When Al on Si's site next to Al on Si's site in 4H-SiC in P63mc (4H polytype, charge 0, spin 1, on the quasi-cubic site of Si and the quasi-cubic site of Si, about Cs symmetry, nucleus: C with 3 Si at 1.85 to 1.86 Å and 1 Al at 2.00 Å, 3.15 Å from the atom with the most spin, mean of 2 alike) is calculated with hybrid DFT (HSE06) (remark: the ground state is unsure; probably depends on the cell's size), the principal ¹³C hyperfine coupling constant of smallest magnitude is 0.13 MHz, the intermediate-magnitude principal value of the ¹³C hyperfine tensor is 3.32 MHz, the A(¹³C) principal value (largest in magnitude) is 20.2 MHz and the core polarisation term of the ¹³C isotropic HFCC is -8.83 MHz. When Li on a lattice site in diamond (carbon) (charge -2, spin 1/2, about C3v symmetry, nucleus: C with 4 C at 1.53 to 1.55 Å, 2.4 Å from the atom with the most spin, mean of 3 alike) is calculated with hybrid DFT (HSE06), the principal ¹³C hyperfine coupling constant of smallest magnitude is 23.6 MHz, the intermediate-magnitude principal value of the ¹³C hyperfine tensor is 23.9 MHz, the A(¹³C) principal value (largest in magnitude) is 36.3 MHz and the core polarisation term of the ¹³C isotropic HFCC is -3.99 MHz. We ran hybrid DFT (HSE06) on a pair made of C on the O site and Cl on the O site in monoclinic gallium sesquioxide (charge 0, spin 1/2, on the O site with 3 Ga at a mean 1.91 Å and the O site with 4 Ga at a mean 2.01 Å, about Cs symmetry, nucleus: C with 4 Ga at 1.91 to 2.19 Å, part of the defect and with the most spin) (remark: this charge is never the stable one) and found that its principal ¹³C hyperfine coupling constant of smallest magnitude is -14.4 MHz, its intermediate-magnitude principal value of the ¹³C hyperfine tensor is -14.9 MHz, its A(¹³C) principal value (largest in magnitude) is 162 MHz and its core polarisation term of the ¹³C isotropic HFCC is -67.6 MHz. When a pair made of C on the O site and Ti on the Hf site in ordered Hf$_{0.5}$Zr$_{0.5}$O$_2$ in Pc (polar orthorhombic phase, Hf and Zr in alternate (001) planes, charge +1, spin 1/2, on the O site with 2 Hf and 1 Zr at a mean 2.11 Å, about C1 symmetry, nucleus: C with 1 O at 1.38 Å, 1 Ti at 2.02 Å, 1 Hf at 2.29 Å and 2 Zr at 2.59 to 2.94 Å, part of the defect and with the most spin) is calculated with hybrid DFT (HSE06) (remark: this charge is never the stable one), the principal ¹³C hyperfine coupling constant of smallest magnitude is -9.03 MHz, the intermediate-magnitude principal value of the ¹³C hyperfine tensor is -20.9 MHz, the A(¹³C) principal value (largest in magnitude) is 147 MHz and the core polarisation term of the ¹³C isotropic HFCC is -64.7 MHz.